DFT results

alpha-Ti (0001), 9.2 Å thick film by WC → density of states within about 0.2 eV of the Fermi energy 1.670 states/eV per atom
RuCoSi2 (001) in P2_1, monoclinic, 9.1 Å thick film by DFT-PBE → density of states within about 0.2 eV of the Fermi energy 0.480 states/eV per atom, highest spin magnetic moment among all atomic sites 0.000 μB
CuAu2 in C2/c, (001) surface, 4.6 Å film by DFT-PBEsol → density of states within about 0.2 eV of the Fermi energy 0.328 states/eV per atom
PtSeTe (010) in Cm, monoclinic, 7.8 Å thick film by rev-vdW-DF2 → density of states within about 0.2 eV of the Fermi energy 0.562 states/eV per atom
WGe2 (001) in I4/mmm, tetragonal, 12.3 Å thick film by r²SCAN+rVV10 → density of states within about 0.2 eV of the Fermi energy 0.607 states/eV per atom
TaNbRu2 (110) in P4/mmm, tetragonal, 8.7 Å thick film by optB86b-vdW → density of states within about 0.2 eV of the Fermi energy 0.970 states/eV per atom
CoFe (001) in Imma, orthorhombic, 15.9 Å thick film by DFT-PBE → density of states within about 0.2 eV of the Fermi energy 0.767 states/eV per atom, DOS spin polarization near EF -56.81 %, highest spin magnetic moment among all atomic sites 2.815 μB
C14 Laves phase CaLi2 in P63/mmc, (10-10) surface, 15.9 Å film by DFT (r2SCAN) → density of states within about 0.2 eV of the Fermi energy 0.678 states/eV per atom
SnCuO2 in P4mm, tetragonal, two-dimensional structure, 3-layer-thick film by PBE+D3(BJ) (remark: doubtful) → density of states within about 0.2 eV of the Fermi energy 0.380 states/eV per atom
In in P63/mmc, (0001) surface, 8.3 Å film by r²SCAN+rVV10 → density of states within about 0.2 eV of the Fermi energy 0.470 states/eV per atom
Hf2TiC3 in I4/mmm, tetragonal by r²SCAN+SOC → density of states within about 0.2 eV of the Fermi energy 0.122 states/eV per atom
HfTiSi2, (010) film, about 10 Å thick (on the ordered crystal's own axes), with Ta for the outermost Hf by DFT-PBE → density of states within about 0.2 eV of the Fermi energy 0.684 states/eV per atom, DOS spin polarization near EF -7.83 %, highest spin magnetic moment among all atomic sites 0.083 μB
CoNiSi4, thin film exposing the (100) face, ~8 Å thick ({110} of the parent cubic lattice), outermost Co replaced by Pt by DFT-PBEsol → density of states within about 0.2 eV of the Fermi energy 0.149 states/eV per atom
SnSTe in P3m1, trigonal by LDA (VWN) → density of states within about 0.2 eV of the Fermi energy 0.339 states/eV per atom
Ca2P (10-11) in R-3m, rhombohedral, 3.5 Å thick film by DFT-PBEsol → density of states within about 0.2 eV of the Fermi energy 0.755 states/eV per atom
TiSnSSe3 in Pm, monoclinic, two-dimensional structure, thickness 1 layer by DFT (LDA) → density of states within about 0.2 eV of the Fermi energy 0.201 states/eV per atom
Au, thin film exposing the (111) face, around 12 Å in thickness by DFT (r2SCAN) → density of states within about 0.2 eV of the Fermi energy 0.287 states/eV per atom
Co2HfSi2 in I4/mmm, (100) surface, 5.5 Å film by RPBE → density of states within about 0.2 eV of the Fermi energy 1.036 states/eV per atom
NbTiO4 (100) in Cmmm, orthorhombic, 9.9 Å thick film by DFT-PBEsol → density of states within about 0.2 eV of the Fermi energy 0.440 states/eV per atom
W2Mo5, thin film exposing the (0001) face, ~13 Å thick ({111} of the parent cubic lattice), outermost Mo replaced by Re by DFT-PBE → density of states within about 0.2 eV of the Fermi energy 0.646 states/eV per atom
W2Ga5, thin film exposing the (100) face, roughly 14 Å in thickness, outermost Ga sites occupied by Si by DFT-PBEsol → density of states within about 0.2 eV of the Fermi energy 0.494 states/eV per atom
Ti4NbN5 (100) in I4/m, tetragonal, 13.5 Å thick film by DFT (r2SCAN) → density of states within about 0.2 eV of the Fermi energy 0.430 states/eV per atom
Th2Cu (101) in I4/mcm, tetragonal, 4.4 Å thick film by DFT-PBEsol → density of states within about 0.2 eV of the Fermi energy 1.257 states/eV per atom
TaMo, thin film exposing the (010) face, parent-cubic {110} orientation, with a thickness of about 14 Å by DFT-PBEsol → density of states within about 0.2 eV of the Fermi energy 0.764 states/eV per atom
PdNi (001) in Pmmn, orthorhombic, 21.6 Å thick film by vdW-DF-cx → density of states within about 0.2 eV of the Fermi energy 1.738 states/eV per atom, DOS spin polarization near EF -81.39 %, highest spin magnetic moment among all atomic sites 0.851 μB
Ni (001), 3.5 Å thick film by PW91 → density of states within about 0.2 eV of the Fermi energy 1.585 states/eV per atom, DOS spin polarization near EF -74.93 %, highest spin magnetic moment among all atomic sites 0.726 μB
C49 TiSi2 in Cmcm, (001) surface, 5.3 Å film by revPBE → density of states within about 0.2 eV of the Fermi energy 0.484 states/eV per atom
ZrNbN2 in P-6m2, hexagonal by PW91 → density of states within about 0.2 eV of the Fermi energy 0.382 states/eV per atom, average vF 4.240 10⁵ m/s
IrPt, thin film exposing the (010) face, roughly 8 Å in thickness, outermost Ir sites occupied by Co by DFT-PBE → density of states within about 0.2 eV of the Fermi energy 1.489 states/eV per atom, DOS spin polarization near EF -15.82 %, highest spin magnetic moment among all atomic sites 1.899 μB
NbWTe4 in Cm, monoclinic by DFT-PBE → density of states within about 0.2 eV of the Fermi energy 0.505 states/eV per atom
ScTaGe4 (110) in F222, orthorhombic, 8.9 Å thick film by DFT (LDA) → density of states within about 0.2 eV of the Fermi energy 0.512 states/eV per atom
PbSi2Ge3 in Imm2, (010) surface, 6.1 Å film by DFT-PBEsol → density of states within about 0.2 eV of the Fermi energy 0.274 states/eV per atom